Compound, Space group, Method, Remark, Highest zone-center phonon frequency [cm⁻¹]
MgO2Sr, P3121, r2SCAN+D4, without LO-TO splitting, 665